DFT results

Calculations on CuScSb$_{2}$S$_{5}$ in Cmc2$_{1}$ with r²SCAN + SOC (remark: The undoped crystal's own electrons and holes change the coefficient by 10 μV/K or more up to 10¹⁸ per cm³ at 900 K, and the second set's often at heavier doping and lower temperature too. Those values hang on the gap, and on giving electrons and holes the same relaxation time. r2SCAN usually makes a gap too narrow. HSE06 gives these bands a gap of 1.53 eV) yield an intrinsic σ/τ along the a axis at 600 K of 0.00090 ×10¹⁸ per Ω m s, an intrinsic σ/τ along the a axis at 900 K of 0.038 ×10¹⁸ per Ω m s, a relaxation-time-normalized electrical conductivity of the undoped crystal parallel to the b axis at 600 K of 0.00036 ×10¹⁸ per Ω m s, a relaxation-time-normalized electrical conductivity of the undoped crystal parallel to the b axis at 900 K of 0.015 ×10¹⁸ per Ω m s, a conductivity-to-relaxation-time ratio (undoped, c direction, 600 K) of 0.00022 ×10¹⁸ per Ω m s and a conductivity-to-relaxation-time ratio (undoped, c direction, 900 K) of 0.0075 ×10¹⁸ per Ω m s. Calculations on Ca2Pt3O8 in R-3m with r²SCAN + SOC (remark: The undoped crystal's own electrons and holes change the coefficient by 10 μV/K or more up to 10¹⁸ per cm³ at 900 K, and the second set's often at heavier doping and lower temperature too. Those values hang on the gap, and on giving electrons and holes the same relaxation time. r2SCAN usually makes a gap too narrow. HSE06 gives these bands a gap of 2.98 eV) yield an undoped electrical conductivity over relaxation time at 900 K of 0.0013 ×10¹⁸ per Ω m s. With HSE06 + SOC, we obtain for CuAu-ordered Ga$_{2}$AsP an intrinsic σ/τ along the a axis at 900 K of 7.4e-05 ×10¹⁸ per Ω m s and a conductivity-to-relaxation-time ratio (undoped, c direction, 900 K) of 8.2e-05 ×10¹⁸ per Ω m s. With r²SCAN + SOC, we obtain for Sn$_{4}$GeTe$_{5}$ in I4 (remark: The undoped crystal's own electrons and holes change the coefficient by 10 μV/K or more up to 10¹⁹ per cm³ at 600 K and up to 10²⁰ at 900 K, and the second set's often at heavier doping and lower temperature too. Those values hang on the gap, and on giving electrons and holes the same relaxation time. r2SCAN usually makes a gap too narrow. HSE06 gives these bands a gap of 0.35 eV) an undoped electrical conductivity over relaxation time at 300 K of 0.029 ×10¹⁸ per Ω m s, an undoped electrical conductivity over relaxation time at 600 K of 0.94 ×10¹⁸ per Ω m s and an undoped electrical conductivity over relaxation time at 900 K of 4.4 ×10¹⁸ per Ω m s. Calculations on Cd$_{3}$O$_{2}$S in Cc with HSE06 + SOC yield an undoped electrical conductivity over relaxation time at 600 K of 8.5e-05 ×10¹⁸ per Ω m s and an undoped electrical conductivity over relaxation time at 900 K of 0.0069 ×10¹⁸ per Ω m s. With HSE06 + SOC, we obtain for TiNiGe in Pnma an undoped electrical conductivity over relaxation time at 300 K of 19 ×10¹⁸ per Ω m s, an undoped electrical conductivity over relaxation time at 600 K of 23 ×10¹⁸ per Ω m s and an undoped electrical conductivity over relaxation time at 900 K of 29 ×10¹⁸ per Ω m s. Calculations on Bi2Ir in #14 with HSE06 + SOC yield an undoped electrical conductivity over relaxation time at 300 K of 0.35 ×10¹⁸ per Ω m s, an undoped electrical conductivity over relaxation time at 600 K of 2.0 ×10¹⁸ per Ω m s and an undoped electrical conductivity over relaxation time at 900 K of 5.3 ×10¹⁸ per Ω m s. With r²SCAN + SOC, we obtain for Bi$_{2}$Se$_{3}$ in P2$_{1}$/m (remark: The undoped crystal's own electrons and holes change the coefficient by 10 μV/K or more up to 10¹⁹ per cm³ at 600 K and up to 10²⁰ at 900 K, and the second set's often at heavier doping and lower temperature too. Those values, of which some even have their sign reversed, hang on the gap, and on giving electrons and holes the same relaxation time. r2SCAN usually makes a gap too narrow. HSE06 gives these bands a gap of 0.62 eV) an undoped electrical conductivity over relaxation time at 300 K of 0.00030 ×10¹⁸ per Ω m s, an undoped electrical conductivity over relaxation time at 600 K of 0.075 ×10¹⁸ per Ω m s and an undoped electrical conductivity over relaxation time at 900 K of 0.60 ×10¹⁸ per Ω m s. With r²SCAN + SOC, we obtain for BaSb$_{2}$ in P2$_{1}$/m (remark: The undoped crystal's own electrons and holes change the coefficient by 10 μV/K or more up to 10²⁰ per cm³ at 300 K, up to 10²⁰ at 600 K and up to 10²⁰ at 900 K, and the second set's often at heavier doping and lower temperature too. Those values, of which some even have their sign reversed, hang on the overlap, and on giving electrons and holes the same relaxation time. r2SCAN can close a real gap) an intrinsic conductivity per unit relaxation time (σ/τ) along the best-conducting principal axis at T = 300 K of 15 ×10¹⁸ per Ω m s, an intrinsic conductivity per unit relaxation time (σ/τ) along the best-conducting principal axis at T = 600 K of 23 ×10¹⁸ per Ω m s, an intrinsic conductivity per unit relaxation time (σ/τ) along the best-conducting principal axis at T = 900 K of 35 ×10¹⁸ per Ω m s, a relaxation-time-normalized conductivity at 300 K (undoped, second-highest principal value) of 11 ×10¹⁸ per Ω m s, a relaxation-time-normalized conductivity at 600 K (undoped, second-highest principal value) of 14 ×10¹⁸ per Ω m s and a relaxation-time-normalized conductivity at 900 K (undoped, second-highest principal value) of 18 ×10¹⁸ per Ω m s. Calculations on AgO in I4$_{1}$/a with r²SCAN + SOC (remark: The undoped crystal's own electrons and holes change the coefficient by 10 μV/K or more up to 10¹⁹ per cm³ at 300 K, up to 10²⁰ at 600 K and up to 10²¹ at 900 K, and the second set's often at heavier doping and lower temperature too. Those values, of which some even have their sign reversed, hang on the gap, and on giving electrons and holes the same relaxation time. r2SCAN usually makes a gap too narrow. HSE06 gives these bands a gap of 0.89 eV) yield an intrinsic σ/τ along the a axis at 300 K of 0.060 ×10¹⁸ per Ω m s, an intrinsic σ/τ along the a axis at 600 K of 1.5 ×10¹⁸ per Ω m s, an intrinsic σ/τ along the a axis at 900 K of 5.0 ×10¹⁸ per Ω m s, a conductivity-to-relaxation-time ratio (undoped, c direction, 300 K) of 0.17 ×10¹⁸ per Ω m s, a conductivity-to-relaxation-time ratio (undoped, c direction, 600 K) of 3.6 ×10¹⁸ per Ω m s and a conductivity-to-relaxation-time ratio (undoped, c direction, 900 K) of 12 ×10¹⁸ per Ω m s. Calculations on SnAs$_{4}$Te$_{7}$ in P$\bar{3}$m1 with HSE06 + SOC yield an intrinsic σ/τ along the a axis at 300 K of 0.22 ×10¹⁸ per Ω m s, an intrinsic σ/τ along the a axis at 600 K of 1.8 ×10¹⁸ per Ω m s and an intrinsic σ/τ along the a axis at 900 K of 4.2 ×10¹⁸ per Ω m s. With r²SCAN + SOC, we obtain for beta-FeP4 in C2/c (remark: The undoped crystal's own electrons and holes change the coefficient by 10 μV/K or more up to 10¹⁸ per cm³ at 900 K, and the second set's often at heavier doping and lower temperature too. Those values hang on the gap, and on giving electrons and holes the same relaxation time. r2SCAN usually makes a gap too narrow) an undoped electrical conductivity over relaxation time at 600 K of 0.00033 ×10¹⁸ per Ω m s and an undoped electrical conductivity over relaxation time at 900 K of 0.021 ×10¹⁸ per Ω m s.